Calculated properties

## interstitial H in a non-crystalline In-Ga-Zn mixed oxide (In:Ga:Zn = 1:2:1 by moles of metal), N = 171 atoms, sample 7
HSE06 (relaxed in HSE06) results
remark: a learned potential made the glass; not checked against measurements; the RPA puts such levels lower in energy
(+1/-1) CTL below the CBM (minimum-energy site for each charge, hydridic H only at -1): -0.50 eV
E_C − ε(+1/-1) with each charge state at its lowest-energy site: -0.49 eV

## single F-for-O substitution in amorphous-phase In2O3, at an O site with original In–O bond lengths of 2.12, 2.13, 2.26 and 2.36 Å
HSE06 (relaxed in HSE06) results
remark: a learned potential made the glass; not checked against measurements; one site in one model
(+/−) defect level below the bottom of the conduction band: -1.82 eV